Compound, Symmetry, System, Method, Remark, "Q_eff for basal-plane diffusion via Al vacancies at 300 °C, E_f + E_m [eV]", "Q_eff ⊥ c (300 °C, Al antisite-vacancy pair, formation + migration) [eV]", "Q_eff ⊥ c (300 °C, Ta antisite-vacancy pair, formation + migration) [eV]", "Effective activation energy of diffusion perpendicular to the c axis at 300 °C, Al interstitial mechanism, formation and migration included [eV]", "Effective activation energy of diffusion perpendicular to the c axis at 300 °C, Ta interstitial mechanism, formation and migration included [eV]"
tantalum trialuminide (Al3Ta), I4/mmm, "tetragonal D0_22, Ta excess of 0.2 at.%", r2SCAN + dilute-defect thermodynamics, this method missed its lab check on diffusion in compounds, 2.51, 11.09, 2.57, 5.68, 6.77